Li2Pb3US6 (space group C2/m) by r²SCAN shifted to the HSE06 gap → refractive index in the long-wavelength limit 2.61, high-frequency dielectric constant 6.83, refractive index at 589 nm 2.79, long-wavelength birefringence 0.136, optical anisotropy Δn (589 nm) 0.178, direct absorption edge (α = 1 μm⁻¹) 2.37 eV